DFT results

Al1 La1 Ni1 Pd1 (P6₃mc)
functional: r2SCAN
ρ × λ (worst axis): 17.7 ×10⁻¹⁶ Ω m²

Ag7 Ga2 Mg3 (I4/mmm)
functional: r2SCAN
ρ × λ (worst axis): 11.4 ×10⁻¹⁶ Ω m²